| Formula | Symmetry | Case | Method | Work function [eV] |
|---|---|---|---|---|
| Fe2ScGe | P63/mmc | (10-13) surface plane | DFT (r2SCAN) | 3.84 |
| MnMo2B2 | P4/mbm | (301) surface plane | r²SCAN+rVV10 | 4.47 |
| Co4ThLaB4 | Cmmm | (010) surface plane, non-spin-polarized | DFT (r2SCAN) | 2.23 |
| AlTaOs2 | Fm-3m | (331) surface plane | DFT (r2SCAN) | 4.67 |